DFT results

α-NbO2 (space group I41/a), holes by HSE06 + SOC (remark: The holes are so heavy that they may hop rather than move in bands, which the calculation assumes) → S at carrier concentration 1e+18 cm⁻³ and T = 900 K 718 μV/K, S at carrier concentration 1e+19 cm⁻³ and T = 900 K 674 μV/K, S at carrier concentration 1e+20 cm⁻³ and T = 900 K 478 μV/K, S at carrier concentration 1e+21 cm⁻³ and T = 900 K 281 μV/K
FeAl(BO3)2 (space group R-3) by r²SCAN+U → Fe root mean square displacement (1D RMSD) at 298 K 0.059 Å, Al root mean square displacement (1D RMSD) at 298 K 0.057 Å, B root mean square displacement (1D RMSD) at 298 K 0.061 Å, O root mean square displacement (1D RMSD) at 298 K 0.064 Å
triclinic Cs2Li2GeO4 (space group P-1), hole transport by HSE06 + SOC (remark: The holes are so heavy that they may hop rather than move in bands, which the calculation assumes) → peak thermoelectric power factor per relaxation time at room temperature 7.4 ×10¹⁰ W/(m K² s), peak thermoelectric power factor per relaxation time at 600 K 9.2 ×10¹⁰ W/(m K² s), peak thermoelectric power factor per relaxation time at 900 K 9.4 ×10¹⁰ W/(m K² s)
triclinic BaYCo2O5 (space group P1) by r²SCAN+U → frequency of the highest phonon mode 701 cm^-1, highest Γ-point LO phonon wavenumber 697 cm^-1, first moment of the normalized phonon density of states 288 cm^-1, Debye temperature from the mean phonon frequency 553 K, max. phononic bandgap width 18 cm^-1, zero-point energy (ZPE) 53.6 meV atom⁻¹